compound & symmetry & case & functional & remark & result \\
\hline
As2InB3N6 & P3m1 & at 8 GPa & DFT (LDA) & - & density of states within about 0.4 eV of the Fermi level 0.248 states/eV per atom \\
HfTi$_3$Nb$_2$N$_6$ & P4/mmm, tetragonal & - & DFT (r2SCAN) & - & density of states within about 0.4 eV of the Fermi level 0.415 states/eV per atom \\
Al6N5P & P3m1 & -2% biaxial strain in the (0001) plane & DFT-PBEsol & - & density of states within about 0.4 eV of the Fermi level 0.120 states/eV per atom; mean in-plane stress, positive in tension -5.076 GPa \\
Fe$_3$Mn$_6$GeSi$_2$ & P$\bar{3}$m1, trigonal & -1.5% (0001) biaxial strain & WC & - & density of states within about 0.4 eV of the Fermi level 0.911 states/eV per atom; spin polarisation near the Fermi level 17.59 %; largest spin moment on one atom 2.051 μB \\
HfTi5N6 & P-1 & - & r2SCAN+SOC & - & density of states within about 0.4 eV of the Fermi level 0.390 states/eV per atom \\
HfWN$_2$ & P$\bar{6}$, hexagonal & - & MS2 & - & density of states within about 0.4 eV of the Fermi level 0.126 states/eV per atom \\
Zr$_5$Sn$_3$O & P6$_3$/mcm, hexagonal & [0001]–[1$\bar{1}$00] shear strain: +4.5% & DFT (r2SCAN) & - & density of states within about 0.4 eV of the Fermi level 0.479 states/eV per atom; energy relative to the unstrained cell 7.319 meV/atom; shear stress 2.801 GPa \\
Ni$_2$SnBi & P$\bar{6}$m2, hexagonal & pressure: 8 GPa & DFT (r2SCAN) & - & density of states within about 0.4 eV of the Fermi level 0.479 states/eV per atom \\
Ba$_3$SrSi$_8$ & Cmmm, orthorhombic & -0.8% (001) biaxial strain & DFT-PBE & - & density of states within about 0.4 eV of the Fermi level 0.490 states/eV per atom \\
Co$_3$PtNi$_8$ & C2/m, monoclinic & - & DFT (r2SCAN) & - & density of states within about 0.4 eV of the Fermi level 0.988 states/eV per atom; spin polarisation near the Fermi level -70.45 %; largest spin moment on one atom 1.978 μB \\
In$_7$AlN$_7$As & Pm, monoclinic & - & PBE+D3 & - & density of states within about 0.4 eV of the Fermi level 0.061 states/eV per atom \\
GeBiGa3Te7 & P3m1 & - & rVV10 & - & density of states within about 0.4 eV of the Fermi level 0.458 states/eV per atom \\
Ti8CN3 & P2/m & - & DFT-PBE & - & density of states within about 0.4 eV of the Fermi level 0.546 states/eV per atom \\
AuAg$_2$Cu$_2$In$_7$ & P2, monoclinic & pressure: 6 GPa & DFT (LDA) & - & density of states within about 0.4 eV of the Fermi level 0.345 states/eV per atom \\
Co$_9$Pt$_2$Pd & P4/mmm, tetragonal & - & DFT (LDA) & - & density of states within about 0.4 eV of the Fermi level 1.208 states/eV per atom; spin polarisation near the Fermi level -49.01 %; largest spin moment on one atom 1.684 μB \\
ScFeGe & P-62m & no spin & LAK & - & density of states within about 0.4 eV of the Fermi level 0.405 states/eV per atom \\
CoNi$_3$Si$_8$ & Pm$\bar{3}$m, cubic & +0.5% (001) biaxial strain & DFT-PBE & doubtful & density of states within about 0.4 eV of the Fermi level 0.191 states/eV per atom \\
Ta$_3$Nb$_2$VN$_6$ & P$\bar{6}$, hexagonal & -1% axial strain in the [0001] direction & DFT-PBE & - & density of states within about 0.4 eV of the Fermi level 0.164 states/eV per atom; energy relative to the unstrained cell 2.087 meV/atom; uniaxial stress, positive in tension -5.903 GPa \\
HfVO$_4$ & P2$_1$/c, monoclinic & with the lattice vectors of TiVO$_4$ & DFT-PBE & - & density of states within about 0.4 eV of the Fermi level 0.388 states/eV per atom; spin polarisation near the Fermi level 93.63 %; largest spin moment on one atom 0.937 μB \\
Co$_2$Ni$_3$Si$_{10}$ & C2/m, monoclinic & -2% (001) biaxial strain & DFT-PBE & - & density of states within about 0.4 eV of the Fermi level 0.176 states/eV per atom; energy relative to the unstrained cell 9.155 meV/atom; mean in-plane stress, positive in tension -5.705 GPa \\
Mn$_2$PtPd & Pmmm, orthorhombic & +2.4% axial strain in the [100] direction & DFT-PBE & doubtful: the run may have ended in a false, metastable or unconverged electronic or spin state & density of states within about 0.4 eV of the Fermi level 0.469 states/eV per atom \\
V$_2$TaMoO$_8$ & Cmmm, orthorhombic & - & MS2 & - & density of states within about 0.4 eV of the Fermi level 0.232 states/eV per atom; spin polarisation near the Fermi level 89.85 %; largest spin moment on one atom 1.591 μB \\
ZrTaCu$_2$ & P4mm, tetragonal & - & DFT-PBE & - & density of states within about 0.4 eV of the Fermi level 0.880 states/eV per atom \\
NbWAl10 & R-3 & -1% uniaxial strain along [0001] & DFT-PBEsol & - & density of states within about 0.4 eV of the Fermi level 0.211 states/eV per atom; energy relative to the unstrained cell 1.248 meV/atom; uniaxial stress, positive in tension -2.569 GPa \\
Ga$_2$NSb & P3m1, trigonal & - & DFT (LDA) & - & density of states within about 0.4 eV of the Fermi level 0.312 states/eV per atom \\
NbWTi₂O₈ & P2/m, monoclinic & +2% (010) biaxial strain & DFT-PBEsol & - & density of states within about 0.4 eV of the Fermi level 0.465 states/eV per atom; energy relative to the unstrained cell 10.41 meV/atom; mean in-plane stress, positive in tension 8.055 GPa \\
half-Heusler MnPdSb & F-43m & no spin & AM05 & doubtful & density of states within about 0.4 eV of the Fermi level 2.492 states/eV per atom \\
VCoSi & Pnma & - & r2SCAN+rVV10 & - & density of states within about 0.4 eV of the Fermi level 0.618 states/eV per atom \\
CaFe$_4$Sb$_{12}$ & Im$\bar{3}$, cubic & with the lattice vectors of SrFe$_4$Sb$_{12}$ & DFT-PBE & doubtful & density of states within about 0.4 eV of the Fermi level 0.534 states/eV per atom; spin polarisation near the Fermi level -61.00 % \\
Pt$_5$SSe$_6$Te$_3$ & P3m1, trigonal & -1% (0001) biaxial strain & rev-vdW-DF2 & - & density of states within about 0.4 eV of the Fermi level 0.371 states/eV per atom; energy relative to the unstrained cell 2.189 meV/atom; mean in-plane stress, positive in tension -1.617 GPa \\
Hf$_2$TiN$_3$ & C2/m, monoclinic & - & revTPSS & - & density of states within about 0.4 eV of the Fermi level 0.339 states/eV per atom \\
HfTa2Nb3C6 & Cm & -1.5% biaxial strain in the (100) plane & DFT (r2SCAN) & - & density of states within about 0.4 eV of the Fermi level 0.299 states/eV per atom \\